[LAK + Boltzmann transport with a constant mean free path] Pd3NaO4 (space group Pm-3n), at the r2SCAN equilibrium geometry (remark: the same calculation in r2SCAN missed its lab check): single-band carrier concentration at 295 K from the absolute value of the mean RH = 4.84 ×10²² cm⁻³, Hall mobility per nm of mean free path at 295 K = 0.590 cm² V⁻¹ s⁻¹
[ωB97X-D3(BJ)] gaseous GaH2(OH), name: dihydrido(hydroxo)gallium: distance between the central Ga atom and a coordinating H atom = 1.553 angstrom, distance between the gallium and oxygen atoms = 1.790 angstrom, θ_H-Ga-H = 128 deg, smallest ∠(H–Ga–O) = 114 deg, maximum H–Ga–O valence angle = 117 deg
[HSE06 on r²SCAN geometries] SiGe (F-43m) with B on 3.7% of the Ge sites (8.7×10²⁰ cm⁻³), ordered alloy, periodic array of neutral dopants, at the undoped r2SCAN lattice, no spin-orbit coupling (remark: this method missed its lab check): optical effective mass of holes m*_opt = 0.328 m₀, unscreened plasma frequency = 1.91 eV
[PBEsol] CuAl (space group C2/m), off-center F on Al's site, the 4i Al site whose nearest neighbor is Cu at 2.50 Å, cell with β = 125° (remark: not checked against measurements): defect formation energy relative to the lowest-energy F site at the Cu-rich limit where a native defect becomes spontaneous = 0.84 eV, defect formation energy relative to the lowest-energy F site at the Al-rich limit where a native defect becomes spontaneous = 1.77 eV, defect formation energy relative to the lowest-energy F site, with chemical potentials halfway between their extremes = 1.30 eV
[LDA on r²SCAN+rVV10 geometries] (100) boundary between ferroelectric domains with polarizations 180° apart in tetragonal PbTi0.833Zr0.167O3, single random configuration of 180 sites (remark: not checked against measurements; the walls aren't all flat; may not be converged with the cell's length): mean energy barrier for one-step propagation of a planar domain wall = 84 mJ/m²
[r²SCAN] Ga-Zn-O in the amorphous phase (Ga:Zn at. ratio 1:5), O atom (bonded to 2 Ga and 1 Zn; 3.38 Å from the defect) at an O vacancy holding one H (charge +1; as H on metal; the missing O was bonded to 1 Ga and 3 Zn; nearest metals Zn at 1.5 Å, Zn at 2.1 Å, Zn at 2.1 Å, Ga at 2.4 Å and Zn at 3.4 Å) (remark: such values missed their lab check; a learned potential made the glass): oxygen-17 quadrupolar coupling C_Q = 4.04 MHz, quadrupolar asymmetry = 0.28
[LAK on r²SCAN geometries] amorphous In-Ga-Zn oxide (In:Ga:Zn = 2:1:1), O atom (bonded to 1 In, 1 Ga and 1 Zn; 3.63 Å from the defect) at an O vacancy (charge 0; the missing O was bonded to 2 In and 2 Zn; nearest metals Zn at 1.6 Å, Zn at 1.9 Å, In at 2.1 Å, In at 2.5 Å and Ga at 3.4 Å) (remark: such values missed their lab check; a learned potential made the glass): oxygen-17 quadrupolar coupling C_Q = 4.24 MHz
[HSE06 on r²SCAN geometries] amorphous InGaZnO4 of low density (4.75 g/cm³), O atom (bonded to 1 In, 1 Ga and 1 Zn at 1.80 to 2.06 Å), defect-free, quenched sample 4 (remark: such values missed their lab check; a learned potential made the glass): oxygen-17 quadrupolar coupling C_Q = 4.44 MHz
[HSE06-D3(BJ)//r²SCAN+rVV10 with a ωB97M-V cluster correction] otherwise H-covered Si(110), reaction Ge2H6(g) → GeH3* + GeH3* (dissociative adsorption) at two bonded surface atoms (bare Si and bare Si), 1.25 nm² cell (remark: r2SCAN+rVV10 missed its lab check on barriers): ΔE‡ (from the adsorbed state) = 0.62 eV, transition state energy with respect to the isolated reactants = 0.03 eV, overall activation energy, largest rise from any state to a later one = 0.62 eV
[scalar-relativistic CCSD(T)] an isolated pair of neutral Al and Sc atoms, lowest electronic state found, relative to the separate atoms (remark: not checked against measurements): interatomic potential at 1 Å = 75.94 eV, interatomic potential at 1.1 Å = 50.05 eV, interatomic potential at 1.2 Å = 32.36 eV, interatomic potential at 1.3 Å = 21.38 eV, interatomic potential at 1.4 Å = 14.42 eV, interatomic potential at 1.5 Å = 9.947 eV
[ωB97M-V without VV10//ωB97X-D3(BJ)] gaseous Ge(NHMe)(NEtMe), name: (ethylmethylamido)(methylamido)germanium: μ = 1.27 D
[LDA] polar orthorhombic (Pca21) Hf0.5Zr0.5O2 with Yb on 6.25% of the cation sites and compensating vacancies on 1.56% of the O sites, unstressed, one Hf15Zr15Yb2O63 special quasi-random structure, single-domain, long axis labelled 1, positive 3 along the polarization relative to the fluorite parent phase (remark: not checked against measurements): elastic stiffness constant C44 = 85 GPa, elastic stiffness constant C55 = 86 GPa, elastic stiffness constant C66 = 122 GPa
[LC-ωPBE-D3(BJ)/SMD//B3LYP-D4] the aqueous cleavage of the Si-N bond of Si(NH2)3-NHSi(NH2)3 (a cluster model of silicon nitride) by water (helped by H3PO4), 3 further explicit waters, etchant at 1 mol/L, associative path (remark: this method missed its lab check; in ωB97M-V/SMD it lies below a neighboring minimum, so is no barrier from that side): ΔG of TS2 vs. separated reactants (H transfer, 25 °C) = -44.6 kJ/mol
[PBEsol] bcc Mo(110) / 7.2 F atoms per nm² / hcp Ru(0001) junction, stacking from bottom to top, 14:15 coincidence cell, strain ≤ 1.4%, close-packed rows rotated by 11° from one crystal to the next (remark: the same calculation in r2SCAN missed its lab check; an idealized interface; the parted faces rebuild): work of separation at the weakest cut = 2.61 J m-2
[RPBE at r²SCAN's lattice] monoclinic zirconium(IV) oxide, C–C defect pair (CO–CO), charge +4, at a 3-fold site of O, C1 symmetry, local vibrational mode: the highest of 3, shared by the defect's C and C (remark: its lab check passed, but had no case like this): harmonic wavenumber ν̃ = 1523 cm-1
[r²SCAN ΔSCF on r²SCAN+rVV10 geometries] non-crystalline Al2O3 carrying 7.2 fluorine atoms per nm² of surface, C atom (bonded to 3 H and C) of intact adsorbed EtSH, surface coverage 0.90 nm⁻² (remark: its lab check passed, but had no case like this; one small patch, and a learned potential made the glass; the surface is metastable, as it has a lower form; a bond of the surface opens): C 1s XPS binding energy referred to the vacuum level of the surface before adsorption and calibrated to a single measured peak = 291.27 eV